reaction Mo((CH3)3CN)2(N(CH3)2)2* → Mo(CH3C(CH2)(CH3)N)((CH3)3CN)(N(CH3)2)2* + H* on Mo(321) | harmonic transition-state theory on optB88-vdW//rev-vdW-DF2 (remark: the same calculation in rev-vdW-DF2 missed its lab check on barriers) | base-10 logarithm of the forward reaction rate constant in s⁻¹ at 200 °C: 7.6 | base-10 logarithm of the forward reaction rate constant in s⁻¹ at 300 °C: 8.5 | base-10 logarithm of the forward reaction rate constant in s⁻¹ at 400 °C: 9.2 | log10 of the backward rate constant in site⁻¹ s⁻¹ at 300 °C and unit coverages: -0.6 | reactive sticking coefficient at 300 °C (log10): 0.0
CH3C(C)CHC(CH2)CH3 + O → CH3C(C)CHC(CH)CH3 + OH reaction with all species adsorbed on Ru(0001) | harmonic transition-state theory on RPBE//rev-vdW-DF2 | log₁₀(k1/s⁻¹), forward step, per site with θ = 1 for each adsorbed reactant, T = 200 °C: -2.1 | log₁₀(k1/s⁻¹), forward step, per site with θ = 1 for each adsorbed reactant, T = 300 °C: 0.6 | log₁₀(k1/s⁻¹), forward step, per site with θ = 1 for each adsorbed reactant, T = 400 °C: 2.5 | log10 of the backward rate constant in site⁻¹ s⁻¹ at 300 °C and unit coverages: 1.5
surface reaction CoCl* + H* → Co* + HCl* on the Si-terminated CoSi2(111) surface | harmonic transition-state theory on rev-vdW-DF2 (remark: this method missed its lab check on barriers) | log₁₀(k1/s⁻¹), forward step, per site with θ = 1 for each adsorbed reactant, T = 200 °C: 0.5 | log₁₀(k1/s⁻¹), forward step, per site with θ = 1 for each adsorbed reactant, T = 300 °C: 2.8 | log₁₀(k1/s⁻¹), forward step, per site with θ = 1 for each adsorbed reactant, T = 400 °C: 4.5 | log10 of the backward rate constant in site⁻¹ s⁻¹ at 300 °C and unit coverages: 10.8
cleavage of the bond between Ti and the CH3CH(CH2)CH3 ligand in Ti(CH3CH(CH2)CH3)(CH3)Cl2* giving Ti(CH3)Cl2* and CH3CH(CH2)CH3* on Al-terminated γ-TiAl(110) | harmonic transition-state theory on rev-vdW-DF2 (remark: this method missed its lab check on barriers; the saddle has no imaginary mode on a rigid slab) | base-10 logarithm of the forward reaction rate constant in s⁻¹ at 200 °C: 7.2 | base-10 logarithm of the forward reaction rate constant in s⁻¹ at 300 °C: 8.4 | base-10 logarithm of the forward reaction rate constant in s⁻¹ at 400 °C: 9.1 | log10 of the backward rate constant in site⁻¹ s⁻¹ at 300 °C and unit coverages: 9.3
surface reaction Al(CH2CHCH2)(C2H5)_ads → Al(CH2CHCH2)_ads + C2H5_ads at the Al/Co-terminated (110) surface of CoAl | harmonic transition-state theory on optB88-vdW//rev-vdW-DF2 (remark: the same calculation in rev-vdW-DF2 missed its lab check on barriers) | base-10 logarithm of the forward reaction rate constant in s⁻¹ at 200 °C: 2.2 | base-10 logarithm of the forward reaction rate constant in s⁻¹ at 300 °C: 3.9 | base-10 logarithm of the forward reaction rate constant in s⁻¹ at 400 °C: 5.1 | log10 of the backward rate constant in site⁻¹ s⁻¹ at 300 °C and unit coverages: 6.9
Ti(N(CH3)2)Cl2* dissociation to TiCl2* and N(CH3)2* on Al-terminated Al3Ti(110) | harmonic transition-state theory on rev-vdW-DF2 (remark: this method missed its lab check on barriers) | base-10 logarithm of the forward reaction rate constant in s⁻¹ at 200 °C: 3.2 | base-10 logarithm of the forward reaction rate constant in s⁻¹ at 300 °C: 4.9 | base-10 logarithm of the forward reaction rate constant in s⁻¹ at 400 °C: 6.1 | log10 of the backward rate constant in site⁻¹ s⁻¹ at 300 °C and unit coverages: 6.4
loss of one H atom from adsorbed CH3C(CH2)N to the surface, forming CH2C(CH2)N* and H*, on Si-terminated TaSi2(10-12) | harmonic transition-state theory on optB88-vdW//rev-vdW-DF2 (remark: the same calculation in rev-vdW-DF2 missed its lab check on barriers; the surface itself rearranges) | base-10 logarithm of the forward reaction rate constant in s⁻¹ at 200 °C: 0.0 | base-10 logarithm of the forward reaction rate constant in s⁻¹ at 300 °C: 2.2 | base-10 logarithm of the forward reaction rate constant in s⁻¹ at 400 °C: 3.7 | log10 of the backward rate constant in site⁻¹ s⁻¹ at 300 °C and unit coverages: 4.7
*BCl2 → *BCl + *Cl over Co(0001) | harmonic transition-state theory on optB88-vdW//rev-vdW-DF2 (remark: the same calculation in rev-vdW-DF2 missed its lab check on barriers; the saddle has no imaginary mode on a rigid slab; the saddle is mainly another motion than the bond's breaking) | base-10 logarithm of the forward reaction rate constant in s⁻¹ at 200 °C: 12.1 | base-10 logarithm of the forward reaction rate constant in s⁻¹ at 300 °C: 12.1 | base-10 logarithm of the forward reaction rate constant in s⁻¹ at 400 °C: 12.2 | log10 of the backward rate constant in site⁻¹ s⁻¹ at 300 °C and unit coverages: 3.9
reaction Ir(hfac)(CO)2* → Ir(CF3C(O)CC(CF3)O)(CO)2* + H* on Ir(211), hfac: hexafluoroacetylacetonate | harmonic transition-state theory on rev-vdW-DF2 (remark: this method missed its lab check on barriers) | base-10 logarithm of the forward reaction rate constant in s⁻¹ at 200 °C: -2.0 | base-10 logarithm of the forward reaction rate constant in s⁻¹ at 300 °C: 0.7 | base-10 logarithm of the forward reaction rate constant in s⁻¹ at 400 °C: 2.7 | log10 of the backward rate constant in site⁻¹ s⁻¹ at 300 °C and unit coverages: -1.2 | reactive sticking coefficient at 300 °C (log10): 0.0
reaction AlH2(Cp)* → AlH(Cp)* + H* on Al-terminated Al3Ta(110) | harmonic transition-state theory on RPBE//rev-vdW-DF2 | base-10 logarithm of the forward reaction rate constant in s⁻¹ at 200 °C: 6.4 | base-10 logarithm of the forward reaction rate constant in s⁻¹ at 300 °C: 7.8 | base-10 logarithm of the forward reaction rate constant in s⁻¹ at 400 °C: 8.7 | reactive sticking coefficient at 300 °C (log10): 0.0
reaction Si(CH3)(OCH(CH2N(CH3)2)(CH3))* → dmap* + SiCH3* on Cu(111), dmap: 1-dimethylamino-2-propoxide | harmonic transition-state theory on r2SCAN+rVV10//rev-vdW-DF2 (remark: the same calculation in rev-vdW-DF2 missed its lab check on barriers) | base-10 logarithm of the forward reaction rate constant in s⁻¹ at 200 °C: 0.1 | base-10 logarithm of the forward reaction rate constant in s⁻¹ at 300 °C: 2.3 | base-10 logarithm of the forward reaction rate constant in s⁻¹ at 400 °C: 3.9 | log10 of the backward rate constant in site⁻¹ s⁻¹ at 300 °C and unit coverages: 6.0
reaction Rh(CH2CHCH2)* + H* → Rh* + CH3CHCH2* on Al/Rh-terminated RhAl(110) | harmonic transition-state theory on RPBE//rev-vdW-DF2 (remark: the saddle is only one stage's, and another may be higher; DFT didn't follow the whole path) | log₁₀(k1/s⁻¹), forward step, per site with θ = 1 for each adsorbed reactant, T = 200 °C: 2.5 | log₁₀(k1/s⁻¹), forward step, per site with θ = 1 for each adsorbed reactant, T = 300 °C: 4.3 | log₁₀(k1/s⁻¹), forward step, per site with θ = 1 for each adsorbed reactant, T = 400 °C: 5.6 | log10 of the backward rate constant in site⁻¹ s⁻¹ at 300 °C and unit coverages: 8.8
elementary step CHNH* → CNH* + H* on the Si-terminated (011) surface of PtSi (axes b < a < c) | harmonic transition-state theory on r2SCAN+rVV10//rev-vdW-DF2 (remark: the same calculation in rev-vdW-DF2 missed its lab check on barriers) | base-10 logarithm of the forward reaction rate constant in s⁻¹ at 200 °C: -1.0 | base-10 logarithm of the forward reaction rate constant in s⁻¹ at 300 °C: 1.7 | base-10 logarithm of the forward reaction rate constant in s⁻¹ at 400 °C: 3.7 | log10 of the backward rate constant in site⁻¹ s⁻¹ at 300 °C and unit coverages: 4.1
reaction Ru(dmbd)(CO)* → Ru(dmbd)* + CO* on Ru/Si-terminated CsCl-type RuSi(110), dmbd: 2,3-dimethylbutadiene | harmonic transition-state theory on RPBE//rev-vdW-DF2 | base-10 logarithm of the forward reaction rate constant in s⁻¹ at 200 °C: 5.3 | base-10 logarithm of the forward reaction rate constant in s⁻¹ at 300 °C: 6.6 | base-10 logarithm of the forward reaction rate constant in s⁻¹ at 400 °C: 7.5 | log10 of the backward rate constant in site⁻¹ s⁻¹ at 300 °C and unit coverages: 6.8
decomposition of surface-bound AlH(CH3)2Cl to surface-bound AlH(CH3)Cl and CH3 on aluminum-terminated RuAl(100) | harmonic transition-state theory on RPBE//rev-vdW-DF2 (remark: a lower path, on which other bonds change too, may exist) | base-10 logarithm of the forward reaction rate constant in s⁻¹ at 200 °C: 2.3 | base-10 logarithm of the forward reaction rate constant in s⁻¹ at 300 °C: 4.5 | base-10 logarithm of the forward reaction rate constant in s⁻¹ at 400 °C: 6.0 | log10 of the backward rate constant in site⁻¹ s⁻¹ at 300 °C and unit coverages: 1.2
SiBr3Cl* → SiBr2Cl* + Br* on the Si-terminated C54-TiSi2(111) surface | harmonic transition-state theory on rev-vdW-DF2 (remark: this method missed its lab check on barriers) | base-10 logarithm of the forward reaction rate constant in s⁻¹ at 200 °C: 9.0 | base-10 logarithm of the forward reaction rate constant in s⁻¹ at 300 °C: 9.6 | base-10 logarithm of the forward reaction rate constant in s⁻¹ at 400 °C: 10.1 | log10 of the backward rate constant in site⁻¹ s⁻¹ at 300 °C and unit coverages: 0.2 | reactive sticking coefficient at 300 °C (log10): -3.6
formation of cyclo[CH(SiH)CHCHCHCH]* and H* from cyclo[CH(SiH2)CHCHCHCH]* on the Si termination of tetragonal MoSi2(112) | harmonic transition-state theory on rev-vdW-DF2 (remark: this method missed its lab check on barriers; the surface itself rearranges; the saddle has no imaginary mode on a rigid slab) | base-10 logarithm of the forward reaction rate constant in s⁻¹ at 200 °C: 7.9 | base-10 logarithm of the forward reaction rate constant in s⁻¹ at 300 °C: 8.9 | base-10 logarithm of the forward reaction rate constant in s⁻¹ at 400 °C: 9.6 | log10 of the backward rate constant in site⁻¹ s⁻¹ at 300 °C and unit coverages: 7.6
decomposition of surface-bound SiH3SiH2SiH2 to surface-bound SiH2SiH2 and SiH3 on silicon-terminated NiSi2(111) | harmonic transition-state theory on optB88-vdW//rev-vdW-DF2 (remark: the same calculation in rev-vdW-DF2 missed its lab check on barriers) | base-10 logarithm of the forward reaction rate constant in s⁻¹ at 200 °C: 2.4 | base-10 logarithm of the forward reaction rate constant in s⁻¹ at 300 °C: 4.1 | base-10 logarithm of the forward reaction rate constant in s⁻¹ at 400 °C: 5.3 | log10 of the backward rate constant in site⁻¹ s⁻¹ at 300 °C and unit coverages: -3.0
the reaction acac* → CH3C(O)CHC(CH2)O* + H* on Ni(111), acac: acetylacetonate | harmonic transition-state theory on r2SCAN+rVV10//rev-vdW-DF2 (remark: the same calculation in rev-vdW-DF2 missed its lab check on barriers) | base-10 logarithm of the forward reaction rate constant in s⁻¹ at 200 °C: 5.8 | base-10 logarithm of the forward reaction rate constant in s⁻¹ at 300 °C: 7.2 | base-10 logarithm of the forward reaction rate constant in s⁻¹ at 400 °C: 8.2 | log10 of the backward rate constant in site⁻¹ s⁻¹ at 300 °C and unit coverages: 5.2